| Formula | Symmetry | Theory | Result |
|---|---|---|---|
| NbBa5N4F2 | Amm2, No. 38 | r²SCAN | single-crystal elastic constant C44 14.8 GPa; single-crystal elastic constant C55 21.5 GPa; single-crystal elastic constant C66 23.6 GPa |
| Ga5CuHf | P4/mmm, No. 123 | r²SCAN | interband contribution to ε_2 at 0.5 eV 82; interband contribution to ε_2 at 0.75 eV 63; interband contribution to ε_2 at 1 eV 57; interband contribution to ε_2 at 1.25 eV 38; interband contribution to ε_2 at 1.5 eV 31; interband contribution to ε_2 at 2 eV 27 |
| CuSbBO5 | C2/c, No. 15 | r2SCAN shifted to the HSE06 gap | optical absorption edge at 1 μm⁻¹ (direct transitions only) 3.69 eV; calculated optical absorption onset relative to E_g 0.08 eV; optical absorption edge at 10 μm⁻¹ (direct transitions only) 3.72 eV; direct-transition absorption coefficient α(589 nm) 0.00 per μm; η_max of an ideal 0.5 μm thick solar cell (direct transitions only) 0.6 % |
| Ga2Si2O7 | C2/m | r2SCAN + spin-orbit coupling | r2SCAN gap with SOC 4.56 eV |